crystal; space group; theory; net magnetic moment [μB/atom]
monoclinic GaCoY; C2/m; r2SCAN; 0.00